Relaxed structures from a DFT study of interstitial Ge at the perfect screw dislocation in Si (Fd-3m)

They can include metastable forms and reference structures, such as a clean host or a free molecule. Learned potentials proposed many of the starting structures, and made any amorphous part.

The defect in the dipole's cell (GeSi576), relaxed in r2SCAN:
577
Lattice="20.3435 -18.8596 1.9249 19.8426 18.8596 -1.9245 0 0 15.3992" pbc="T T T"
Si 28.891 9.817 -0.957
Si 13.284 8.963 -0.69
Si 26.657 9.076 -0.728
Si 13.28 6.607 -0.624
Si 15.503 9.772 -0.552
Si 24.413 13.012 -0.575
Si 17.765 5.875 -0.458
Si 24.439 5.928 -0.525
Si 19.974 9.04 -0.492
Si 22.195 9.846 -0.533
Si 15.502 12.131 -0.523
Si 22.19 12.204 -0.484
Si 19.982 6.683 -0.447
Si 17.72 12.934 -0.446
Si 17.793 3.521 -0.316
Si 17.697 15.289 -0.317
Si 19.909 16.105 -0.294
Si 15.736 0.36 -0.025
Si 22.303 0.416 -0.041
Si 39.046 0.382 0.013
Si 19.847 18.456 -0.047
Si 13.572 -0.455 0.05
Si 5.598 0.441 0.081
Si 24.65 -3.502 0.399
Si 13.506 -2.813 0.361
Si 5.487 2.785 0.358
Si 34.507 3.46 0.378
Si 26.882 -2.702 0.542
Si 32.282 2.629 0.488
Si 11.321 -3.703 0.644
Si 7.719 3.507 0.608
Si 11.308 -6.021 0.718
Si 7.712 5.882 0.704
Si 29.14 -6.675 0.85
Si 30.017 6.665 0.841
Si 30.021 9.026 0.918
Si 9.056 -6.685 1.043
Si 9.926 9.013 0.971
Si 9.927 6.65 1.051
Si 31.36 -5.914 1.17
Si 27.761 3.642 1.234
Si 27.772 5.975 1.17
Si 12.161 9.76 1.189
Si 25.544 9.857 1.239
Si 31.323 -3.545 1.259
Si 14.412 5.839 1.345
Si 25.545 12.219 1.3
Si 6.766 -2.664 1.377
Si 12.206 2.675 1.351
Si 16.633 6.644 1.44
Si 23.323 6.708 1.409
Si 16.627 9.001 1.388
Si 23.318 9.066 1.375
Si 18.847 9.806 1.432
Si 14.378 12.915 1.388
Si 4.546 -3.485 1.498
Si 33.551 -2.81 1.531
Si 25.57 2.791 1.539
Si 14.427 3.482 1.493
Si 21.104 5.904 1.486
Si 18.84 12.161 1.472
Si 21.057 12.968 1.463
Ge 29.245 -0.685 1.628
Si 10.288 -0.551 1.604
Si 18.917 2.734 1.642
Si 21.128 3.548 1.62
Si 21.03 15.322 1.6
Si 33.384 -0.465 1.797
Si 23.387 -0.376 1.932
Si 35.639 0.349 1.907
Si 2.195 0.417 1.905
Si 12.407 0.352 1.884
Si 18.988 0.384 1.911
Si 25.573 0.442 1.89
Si 16.782 -0.434 1.958
Si 6.681 -0.34 2.026
Si 19.154 -16.125 2.178
Si 21.366 -15.308 2.2
Si 21.287 -3.538 2.215
Si 16.834 -2.787 2.188
Si 21.347 -12.953 2.332
Si 19.091 -6.702 2.339
Si 14.622 -3.591 2.291
Si 23.501 -2.724 2.264
Si 35.638 2.695 2.256
Si 4.362 3.574 2.283
Si 16.876 -12.226 2.37
Si 23.566 -12.15 2.408
Si 16.874 -9.866 2.422
Si 23.567 -9.792 2.442
Si 19.097 -9.06 2.381
Si 14.633 -5.946 2.42
Si 21.311 -5.894 2.352
Si 14.65 -13.033 2.458
Si 25.793 -6.629 2.521
Si 10.156 -2.774 2.511
Si 12.414 -9.093 2.62
Si 25.787 -8.985 2.58
Si 12.418 -6.744 2.629
Si 28.039 -3.494 2.58
Si 31.154 3.465 2.554
Si 28.03 -5.866 2.723
Si 8.815 2.866 2.654
Si 31.145 5.836 2.693
Si 8.713 0.56 2.931
Si 28.893 9.827 2.898
Si 7.936 -5.866 3.035
Si 11.061 5.846 3.043
Si 32.507 -6.748 3.099
Si 28.903 2.899 3.121
Si 26.661 6.717 3.148
Si 26.662 9.074 3.137
Si 7.948 -3.497 3.154
Si 30.221 -2.649 3.171
Si 11.063 3.48 3.183
Si 13.287 6.627 3.227
Si 13.282 8.987 3.158
Si 24.439 5.931 3.331
Si 15.505 9.779 3.295
Si 22.192 9.84 3.313
Si 15.5 12.136 3.322
Si 24.408 13.002 3.263
Si 34.707 -3.587 3.442
Si 17.757 5.868 3.388
Si 19.976 6.677 3.399
Si 19.971 9.034 3.355
Si 22.187 12.197 3.362
Si 17.719 12.94 3.402
Si 36.921 -2.786 3.546
Si 3.396 -2.717 3.479
Si 28.674 0.636 3.492
Si 15.566 2.695 3.476
Si 17.782 3.511 3.528
Si 24.454 3.576 3.464
Si 17.699 15.296 3.531
Si 22.244 2.767 3.567
Si 19.909 16.108 3.557
Si 3.246 -0.377 3.815
Si 36.853 -0.432 3.771
Si 15.607 0.353 3.832
Si 22.297 0.416 3.834
Si 39.067 0.383 3.825
Si 19.837 18.458 3.815
Si 13.382 -0.462 3.932
Si 20.106 -0.405 3.859
Si 26.63 -0.368 3.897
Si 5.41 0.436 3.895
Si 32.446 0.36 3.891
Si 22.494 -16.094 4.098
Si 18.018 -15.353 4.133
Si 17.953 -3.572 4.128
Si 20.164 -2.757 4.109
Si 13.492 -2.806 4.209
Si 5.475 2.794 4.207
Si 34.518 3.486 4.247
Si 18 -12.995 4.273
Si 24.689 -12.932 4.335
Si 20.222 -12.186 4.265
Si 20.218 -9.829 4.308
Si 15.755 -6.73 4.332
Si 22.435 -6.666 4.303
Si 17.974 -5.928 4.258
Si 24.634 -3.502 4.256
Si 13.533 -12.25 4.432
Si 15.755 -9.088 4.363
Si 22.441 -9.024 4.352
Si 24.657 -5.862 4.403
Si 26.857 -2.7 4.388
Si 32.297 2.682 4.395
Si 26.912 -12.15 4.507
Si 13.536 -9.894 4.499
Si 26.915 -9.795 4.521
Si 11.26 -3.527 4.458
Si 30.371 -0.515 4.495
Si 7.66 3.683 4.494
Si 11.267 -5.902 4.554
Si 7.672 6.002 4.569
Si 29.158 -6.69 4.7
Si 30.013 6.65 4.689
Si 29.147 -9.047 4.77
Si 9.934 9.019 4.823
Si 30.019 9.014 4.763
Si 9.052 -6.669 4.9
Si 9.926 6.662 4.896
Si 31.403 -5.996 5.001
Si 31.425 -3.662 5.048
Si 27.789 3.566 5.142
Si 27.783 5.925 5.051
Si 12.166 9.767 5.055
Si 25.53 9.874 5.084
Si 6.774 -2.695 5.197
Si 12.216 2.646 5.228
Si 14.41 5.828 5.192
Si 16.627 8.998 5.235
Si 23.312 9.069 5.225
Si 25.531 12.228 5.151
Si 14.389 12.91 5.245
Si 4.552 -3.501 5.335
Si 14.435 3.466 5.347
Si 21.096 5.907 5.334
Si 16.632 6.639 5.29
Si 23.314 6.712 5.259
Si 18.849 9.806 5.279
Si 18.843 12.163 5.318
Si 21.063 12.973 5.31
Si 33.61 -2.805 5.382
Si 25.568 2.788 5.4
Si 21.041 15.33 5.446
Si 8.693 0.531 5.451
Si 18.907 2.736 5.488
Si 21.117 3.552 5.468
Si 6.573 -0.372 5.73
Si 33.667 -0.446 5.693
Si 18.972 0.384 5.734
Si 16.782 -0.437 5.759
Si 23.379 -0.378 5.812
Si 2.2 0.416 5.796
Si 25.564 0.444 5.78
Si 35.834 0.363 5.767
Si 12.303 0.321 5.878
Si 19.16 -16.127 6.018
Si 21.373 -15.316 6.043
Si 16.827 -2.787 6.028
Si 14.616 -3.596 6.135
Si 21.283 -3.538 6.07
Si 23.495 -2.723 6.125
Si 35.679 2.703 6.101
Si 4.359 3.572 6.137
Si 21.352 -12.961 6.178
Si 16.881 -12.215 6.223
Si 19.098 -9.055 6.233
Si 19.09 -6.699 6.194
Si 21.309 -5.893 6.205
Si 14.66 -13.017 6.321
Si 23.572 -12.158 6.257
Si 16.876 -9.858 6.274
Si 23.566 -9.803 6.29
Si 14.632 -5.951 6.26
Si 12.407 -9.091 6.442
Si 25.793 -9.023 6.424
Si 12.409 -6.734 6.43
Si 25.788 -6.661 6.364
Si 28.019 -3.523 6.422
Si 8.824 2.753 6.361
Si 31.122 3.475 6.432
Si 10.165 -2.884 6.504
Si 28.017 -5.885 6.555
Si 31.134 5.846 6.553
Si 28.89 9.82 6.742
Si 10.268 -0.578 6.781
Si 7.918 -5.861 6.892
Si 30.28 -2.947 6.946
Si 30.432 -0.635 6.896
Si 11.044 5.841 6.887
Si 32.513 -6.74 6.978
Si 7.917 -3.496 7.031
Si 11.032 3.474 7.006
Si 26.64 6.753 6.971
Si 13.287 8.961 7.004
Si 26.65 9.095 6.973
Si 28.911 2.753 7.055
Si 13.282 6.606 7.072
Si 15.506 9.768 7.146
Si 24.41 13.016 7.121
Si 17.762 5.876 7.241
Si 24.43 5.938 7.178
Si 19.972 9.042 7.207
Si 22.193 9.849 7.165
Si 15.507 12.125 7.175
Si 22.188 12.207 7.215
Si 34.731 -3.595 7.296
Si 3.415 -2.716 7.32
Si 15.582 2.703 7.335
Si 24.442 3.583 7.311
Si 19.979 6.686 7.251
Si 17.725 12.931 7.253
Si 36.938 -2.787 7.407
Si 22.231 2.77 7.414
Si 17.791 3.522 7.383
Si 17.71 15.286 7.385
Si 19.918 16.104 7.407
Si 32.466 0.321 7.62
Si 13.572 -0.454 7.749
Si 3.372 -0.374 7.673
Si 20.05 -0.405 7.709
Si 26.651 -0.385 7.745
Si 36.907 -0.437 7.664
Si 15.737 0.362 7.673
Si 22.241 0.418 7.68
Si 39.086 0.388 7.697
Si 19.86 18.456 7.651
Si 5.597 0.441 7.777
Si 22.49 -16.091 7.955
Si 18.044 -15.338 7.98
Si 17.941 -3.568 7.977
Si 20.151 -2.756 7.958
Si 28.764 0.542 8.011
Si 18.015 -12.985 8.12
Si 20.233 -12.181 8.111
Si 17.964 -5.924 8.108
Si 24.639 -3.512 8.102
Si 13.506 -2.813 8.059
Si 5.487 2.785 8.056
Si 34.533 3.473 8.085
Si 24.69 -12.933 8.193
Si 20.224 -9.826 8.155
Si 15.751 -9.084 8.214
Si 22.444 -9.023 8.199
Si 15.745 -6.727 8.184
Si 22.437 -6.668 8.152
Si 24.66 -5.87 8.246
Si 26.862 -2.711 8.245
Si 32.315 2.652 8.21
Si 13.524 -12.233 8.285
Si 13.523 -9.868 8.347
Si 11.32 -3.701 8.343
Si 7.719 3.505 8.307
Si 26.906 -12.135 8.405
Si 26.91 -9.786 8.398
Si 11.308 -6.02 8.416
Si 7.711 5.879 8.404
Si 29.152 -6.687 8.545
Si 30.014 6.675 8.54
Si 29.147 -9.048 8.62
Si 30.021 9.034 8.617
Si 9.056 -6.682 8.741
Si 9.928 9.007 8.674
Si 9.927 6.645 8.752
Si 31.387 -5.967 8.875
Si 31.398 -3.618 8.945
Si 27.755 3.686 8.928
Si 27.762 6.009 8.865
Si 12.169 9.737 8.895
Si 25.536 9.875 8.937
Si 14.411 5.841 9.046
Si 25.541 12.232 8.999
Si 6.763 -2.663 9.076
Si 12.206 2.676 9.051
Si 16.633 6.644 9.141
Si 23.315 6.718 9.11
Si 16.627 9.001 9.09
Si 23.314 9.075 9.075
Si 18.847 9.806 9.133
Si 14.388 12.899 9.092
Si 4.543 -3.482 9.197
Si 33.607 -2.817 9.221
Si 25.569 2.796 9.234
Si 14.427 3.484 9.194
Si 21.098 5.91 9.187
Si 18.838 12.162 9.175
Si 21.056 12.969 9.165
Si 10.287 -0.549 9.302
Si 18.911 2.737 9.344
Si 21.12 3.555 9.323
Si 21.029 15.323 9.307
Si 33.585 -0.465 9.507
Si 23.336 -0.381 9.637
Si 2.204 0.417 9.604
Si 12.407 0.352 9.584
Si 18.969 0.387 9.623
Si 25.504 0.437 9.578
Si 35.777 0.359 9.602
Si 16.77 -0.433 9.665
Si 6.675 -0.339 9.726
Si 19.167 -16.121 9.873
Si 21.375 -15.305 9.897
Si 21.279 -3.541 9.914
Si 16.831 -2.786 9.889
Si 21.351 -12.95 10.03
Si 19.09 -6.701 10.039
Si 14.62 -3.59 9.991
Si 23.49 -2.725 9.963
Si 35.675 2.703 9.953
Si 4.363 3.574 9.983
Si 16.885 -12.219 10.07
Si 23.569 -12.149 10.107
Si 16.877 -9.861 10.121
Si 23.568 -9.792 10.14
Si 19.099 -9.057 10.08
Si 14.633 -5.945 10.12
Si 21.309 -5.895 10.052
Si 14.662 -13.023 10.16
Si 25.793 -6.633 10.216
Si 10.156 -2.772 10.21
Si 31.162 3.496 10.242
Si 12.414 -9.089 10.319
Si 25.788 -8.988 10.278
Si 12.418 -6.741 10.328
Si 28.045 -3.505 10.277
Si 28.031 -5.872 10.404
Si 8.813 2.865 10.355
Si 31.155 5.859 10.389
Si 28.802 0.574 10.493
Si 8.71 0.56 10.631
Si 28.892 9.837 10.595
Si 7.935 -5.861 10.733
Si 11.06 5.844 10.746
Si 32.523 -6.778 10.811
Si 30.285 -2.839 10.841
Si 28.917 2.882 10.768
Si 26.648 6.75 10.834
Si 26.656 9.098 10.832
Si 7.948 -3.494 10.853
Si 11.062 3.479 10.884
Si 13.287 6.623 10.933
Si 13.283 8.981 10.869
Si 24.436 5.94 11.027
Si 15.506 9.775 11.001
Si 22.19 9.842 11.016
Si 15.5 12.132 11.032
Si 24.408 13.004 10.967
Si 34.721 -3.605 11.144
Si 17.756 5.869 11.091
Si 19.974 6.68 11.102
Si 19.97 9.036 11.058
Si 22.186 12.199 11.064
Si 17.717 12.938 11.109
Si 36.931 -2.792 11.25
Si 3.395 -2.718 11.183
Si 15.565 2.697 11.178
Si 17.78 3.513 11.232
Si 24.453 3.584 11.153
Si 17.689 15.294 11.244
Si 22.243 2.772 11.265
Si 19.902 16.107 11.266
Si 26.786 -0.336 11.443
Si 3.241 -0.378 11.522
Si 36.906 -0.438 11.489
Si 15.603 0.355 11.539
Si 22.288 0.423 11.542
Si 32.575 0.366 11.495
Si 39.103 0.383 11.537
Si 19.833 18.456 11.538
Si 30.479 -0.605 11.6
Si 13.379 -0.46 11.635
Si 20.1 -0.402 11.567
Si 5.407 0.436 11.599
Si 22.497 -16.094 11.798
Si 18.044 -15.342 11.832
Si 17.954 -3.57 11.829
Si 20.165 -2.754 11.81
Si 24.646 -3.487 11.944
Si 13.492 -2.804 11.91
Si 5.473 2.794 11.909
Si 34.539 3.491 11.937
Si 18.014 -12.986 11.973
Si 24.689 -12.932 12.035
Si 20.233 -12.178 11.965
Si 20.225 -9.821 12.007
Si 15.758 -6.725 12.032
Si 22.443 -6.658 12.001
Si 17.977 -5.924 11.958
Si 13.544 -12.237 12.129
Si 15.761 -9.082 12.062
Si 22.447 -9.017 12.051
Si 24.667 -5.85 12.097
Si 26.869 -2.668 12.062
Si 32.322 2.683 12.057
Si 26.912 -12.153 12.207
Si 13.542 -9.884 12.197
Si 26.912 -9.799 12.22
Si 11.26 -3.524 12.157
Si 7.658 3.683 12.195
Si 11.268 -5.898 12.252
Si 7.67 6.001 12.27
Si 29.148 -6.691 12.396
Si 30.021 6.67 12.377
Si 29.141 -9.049 12.467
Si 9.929 9.022 12.524
Si 30.022 9.028 12.459
Si 9.052 -6.662 12.599
Si 9.922 6.664 12.597
Si 31.403 -6.034 12.708
Si 27.788 5.947 12.706
Si 31.407 -3.715 12.767
Si 27.788 3.597 12.761
Si 12.161 9.767 12.764
Si 25.532 9.874 12.789
Si 6.774 -2.695 12.898
Si 12.215 2.646 12.929
Si 14.41 5.826 12.897
Si 16.627 8.998 12.94
Si 23.313 9.068 12.926
Si 25.532 12.227 12.855
Si 14.377 12.912 12.95
Si 4.552 -3.5 13.039
Si 14.434 3.465 13.05
Si 21.098 5.908 13.035
Si 16.631 6.639 12.993
Si 23.316 6.711 12.96
Si 18.849 9.806 12.982
Si 18.843 12.163 13.022
Si 21.063 12.973 13.013
Si 33.592 -2.821 13.063
Si 25.584 2.802 13.079
Si 8.692 0.53 13.152
Si 18.91 2.736 13.189
Si 21.12 3.553 13.169
Si 21.04 15.329 13.15
Si 33.673 -0.461 13.367
Si 6.573 -0.372 13.432
Si 18.976 0.385 13.443
Si 25.68 0.455 13.367
Si 16.785 -0.435 13.464
Si 23.458 -0.366 13.473
Si 2.197 0.414 13.509
Si 35.836 0.356 13.459
Si 12.3 0.321 13.58
Si 19.169 -16.126 13.722
Si 21.38 -15.314 13.746
Si 16.829 -2.785 13.73
Si 14.618 -3.593 13.836
Si 21.297 -3.528 13.766
Si 23.514 -2.711 13.816
Si 35.675 2.696 13.8
Si 4.358 3.572 13.84
Si 21.355 -12.958 13.879
Si 16.89 -12.209 13.921
Si 19.104 -9.049 13.933
Si 19.099 -6.692 13.893
Si 21.319 -5.885 13.904
Si 14.669 -13.011 14.017
Si 23.574 -12.155 13.957
Si 16.882 -9.852 13.973
Si 23.567 -9.799 13.99
Si 14.635 -5.947 13.96
Si 30.402 -0.605 13.998
Si 12.411 -9.083 14.14
Si 25.794 -9.018 14.123
Si 12.411 -6.727 14.129
Si 25.789 -6.655 14.061
Si 28.011 -3.506 14.099
Si 8.823 2.753 14.061
Si 31.158 3.511 14.094
Si 10.166 -2.883 14.204
Si 31.147 5.872 14.239
Si 28.013 -5.872 14.251
Si 10.267 -0.578 14.483
Si 7.919 -5.861 14.593
Si 30.244 -2.859 14.593
Si 11.043 5.843 14.587
Si 32.503 -6.74 14.695
Si 7.918 -3.497 14.732
Si 28.919 2.889 14.668
Si 11.031 3.475 14.706
Si 26.654 6.726 14.666
Si 34.69 -3.592 15.002
Si 3.414 -2.717 15.024
Si 15.584 2.701 15.035
Si 24.455 3.572 15.005
Si 36.904 -2.786 15.112
Si 28.824 0.614 15.092
Si 22.243 2.768 15.109
Si 32.335 0.308 15.192
Si 3.374 -0.375 15.38
Si 20.093 -0.403 15.399
Si 26.696 -0.372 15.411
Si 36.85 -0.437 15.389
Si 22.489 -16.092 15.661
Si 18.041 -15.341 15.68
Si 17.95 -3.564 15.675
Si 20.163 -2.753 15.655
Si 18.014 -12.987 15.821
Si 20.232 -12.18 15.812
Si 17.971 -5.92 15.807
Si 24.69 -12.932 15.895
Si 20.225 -9.824 15.856
Si 15.757 -9.078 15.913
Si 22.447 -9.02 15.9
Si 15.751 -6.722 15.883
Si 22.443 -6.662 15.853
Si 24.667 -5.863 15.947
Si 13.535 -12.218 15.979
Si 13.529 -9.857 16.044
Si 26.905 -12.132 16.106
Si 26.908 -9.782 16.098
Si 29.142 -9.038 16.319
